Relaxed structures from a DFT study of the etch step CCl4(g) → CCl3 (on 1 Ag) + Cl (on 3 Ag) (CCl4 breaking its C-Cl bond) on bare Ag(111)

They can include metastable forms and reference structures, such as a clean host or a free molecule. Learned potentials proposed many of the starting structures, and made any amorphous part.

A slab (Ag64CCl4), relaxed in r2SCAN+rVV10 with the first 32 atoms held:
69
Lattice="11.5303 0 0 -5.7651 9.9855 0 0 0 25" pbc="T T F"
Ag 0 1.664 6
Ag 2.883 1.664 6
Ag 5.765 1.664 6
Ag 8.648 1.664 6
Ag -1.441 4.161 6
Ag 1.441 4.161 6
Ag 4.324 4.161 6
Ag 7.206 4.161 6
Ag -2.883 6.657 6
Ag 0 6.657 6
Ag 2.883 6.657 6
Ag 5.765 6.657 6
Ag -4.324 9.153 6
Ag -1.441 9.153 6
Ag 1.441 9.153 6
Ag 4.324 9.153 6
Ag 1.441 0.832 8.354
Ag 4.324 0.832 8.354
Ag 7.206 0.832 8.354
Ag 10.089 0.832 8.354
Ag 0 3.329 8.354
Ag 2.883 3.329 8.354
Ag 5.765 3.329 8.354
Ag 8.648 3.329 8.354
Ag -1.441 5.825 8.354
Ag 1.441 5.825 8.354
Ag 4.324 5.825 8.354
Ag 7.206 5.825 8.354
Ag -2.883 8.321 8.354
Ag 0 8.321 8.354
Ag 2.883 8.321 8.354
Ag 5.765 8.321 8.354
Ag 2.872 0.006 10.695
Ag 5.758 0.007 10.695
Ag 8.64 0.004 10.694
Ag 11.52 0.004 10.694
Ag 1.432 2.5 10.695
Ag 4.315 2.502 10.698
Ag 7.198 2.5 10.694
Ag 10.081 2.499 10.695
Ag -0.008 4.998 10.699
Ag 2.875 4.999 10.695
Ag 5.754 4.999 10.695
Ag 8.639 4.998 10.699
Ag -1.45 7.495 10.699
Ag 1.435 7.496 10.695
Ag 4.314 7.496 10.694
Ag 7.194 7.496 10.695
Ag -0.01 1.666 13.043
Ag 2.871 1.67 13.046
Ag 5.754 1.672 13.046
Ag 8.636 1.667 13.042
Ag -1.452 4.16 13.029
Ag 1.439 4.162 13.036
Ag 4.312 4.168 13.047
Ag 7.186 4.163 13.034
Ag -2.902 6.669 13.029
Ag -0.005 6.668 13.03
Ag 2.875 6.665 13.043
Ag 5.749 6.665 13.043
Ag -4.338 9.163 13.044
Ag -1.452 9.17 13.035
Ag 1.433 9.163 13.042
Ag 4.313 9.16 13.048
Cl -1.451 4.148 16.136
Cl -2.915 6.654 16.138
Cl -0.013 6.669 16.147
C -1.461 5.822 16.741
Cl -1.467 5.817 18.507

A slab (Ag64CCl4), relaxed in r2SCAN+rVV10 with the first 32 atoms held:
69
Lattice="11.5303 0 0 -5.7651 9.9855 0 0 0 25" pbc="T T F"
Ag 0 1.664 6
Ag 2.883 1.664 6
Ag 5.765 1.664 6
Ag 8.648 1.664 6
Ag -1.441 4.161 6
Ag 1.441 4.161 6
Ag 4.324 4.161 6
Ag 7.206 4.161 6
Ag -2.883 6.657 6
Ag 0 6.657 6
Ag 2.883 6.657 6
Ag 5.765 6.657 6
Ag -4.324 9.153 6
Ag -1.441 9.153 6
Ag 1.441 9.153 6
Ag 4.324 9.153 6
Ag 1.441 0.832 8.354
Ag 4.324 0.832 8.354
Ag 7.206 0.832 8.354
Ag 10.089 0.832 8.354
Ag 0 3.329 8.354
Ag 2.883 3.329 8.354
Ag 5.765 3.329 8.354
Ag 8.648 3.329 8.354
Ag -1.441 5.825 8.354
Ag 1.441 5.825 8.354
Ag 4.324 5.825 8.354
Ag 7.206 5.825 8.354
Ag -2.883 8.321 8.354
Ag 0 8.321 8.354
Ag 2.883 8.321 8.354
Ag 5.765 8.321 8.354
Ag 2.873 0.003 10.693
Ag 5.754 0.006 10.695
Ag 8.641 0.006 10.695
Ag 11.523 0.003 10.693
Ag 1.433 2.498 10.695
Ag 4.315 2.499 10.695
Ag 7.198 2.501 10.699
Ag 10.08 2.499 10.694
Ag -0.009 4.997 10.7
Ag 2.875 4.998 10.699
Ag 5.759 4.998 10.695
Ag 8.637 4.999 10.695
Ag -1.453 7.495 10.695
Ag 1.432 7.494 10.7
Ag 4.318 7.495 10.695
Ag 7.198 7.495 10.694
Ag -0.012 1.664 13.041
Ag 2.874 1.664 13.042
Ag 5.754 1.67 13.048
Ag 8.637 1.67 13.047
Ag -1.462 4.16 13.033
Ag 1.431 4.157 13.028
Ag 4.324 4.16 13.035
Ag 7.196 4.167 13.048
Ag -2.897 6.663 13.045
Ag -0.02 6.668 13.032
Ag 2.878 6.667 13.03
Ag 5.759 6.663 13.043
Ag -4.334 9.158 13.048
Ag -1.455 9.161 13.044
Ag 1.43 9.17 13.035
Ag 4.316 9.161 13.043
Cl 1.503 4.112 16.101
Cl 2.894 6.663 16.139
Cl -0.007 6.59 16.179
C 1.471 5.776 16.74
Cl 1.498 5.732 18.505

A slab (Ag64CCl4), relaxed in r2SCAN+rVV10 with the first 32 atoms held:
69
Lattice="11.5303 0 0 -5.7651 9.9855 0 0 0 25" pbc="T T F"
Ag 0 1.664 6
Ag 2.883 1.664 6
Ag 5.765 1.664 6
Ag 8.648 1.664 6
Ag -1.441 4.161 6
Ag 1.441 4.161 6
Ag 4.324 4.161 6
Ag 7.206 4.161 6
Ag -2.883 6.657 6
Ag 0 6.657 6
Ag 2.883 6.657 6
Ag 5.765 6.657 6
Ag -4.324 9.153 6
Ag -1.441 9.153 6
Ag 1.441 9.153 6
Ag 4.324 9.153 6
Ag 1.441 0.832 8.354
Ag 4.324 0.832 8.354
Ag 7.206 0.832 8.354
Ag 10.089 0.832 8.354
Ag 0 3.329 8.354
Ag 2.883 3.329 8.354
Ag 5.765 3.329 8.354
Ag 8.648 3.329 8.354
Ag -1.441 5.825 8.354
Ag 1.441 5.825 8.354
Ag 4.324 5.825 8.354
Ag 7.206 5.825 8.354
Ag -2.883 8.321 8.354
Ag 0 8.321 8.354
Ag 2.883 8.321 8.354
Ag 5.765 8.321 8.354
Ag 2.873 0.005 10.694
Ag 5.757 0.006 10.697
Ag 8.64 0.005 10.694
Ag 11.522 0.002 10.693
Ag 1.434 2.5 10.696
Ag 4.317 2.501 10.698
Ag 7.197 2.501 10.697
Ag 10.08 2.5 10.696
Ag -0.008 4.998 10.704
Ag 2.876 4.998 10.696
Ag 5.757 4.998 10.694
Ag 8.637 4.998 10.696
Ag -1.452 7.496 10.695
Ag 1.434 7.496 10.695
Ag 4.319 7.495 10.693
Ag 7.195 7.496 10.693
Ag -0.01 1.661 13.034
Ag 2.876 1.668 13.045
Ag 8.635 1.668 13.044
Ag -1.459 4.162 13.031
Ag 1.438 4.162 13.031
Ag 4.318 4.165 13.045
Ag 7.192 4.165 13.044
Ag -2.901 6.668 13.034
Ag -0.011 6.673 13.028
Ag 2.881 6.667 13.033
Ag 5.755 6.662 13.046
Ag -4.333 9.159 13.046
Ag -1.453 9.165 13.043
Ag 1.432 9.165 13.043
Ag 4.314 9.158 13.044
Ag 5.755 1.67 13.05
Cl -1.47 4.187 16.149
Cl -0.011 6.698 16.13
Cl 1.433 4.18 16.153
C -0.017 5.026 16.744
Cl -0.02 5.041 18.51
